At the HSE06 level, an O vacancy with 2 N in place of 2 O beside it near the interface of amorphous Al2O3 on amorphous InGaZnO4 (5.1 Å into the amorphous Al2O3 from interface 1) (remark: one site in one model; the defect moves or rebonds away from this site; includes a wider rearrangement of the stack; an unsure charge correction; this method missed its lab check) shows a defect level (+5/+3) above EV of a-InGaZnO4 of 1.54 eV.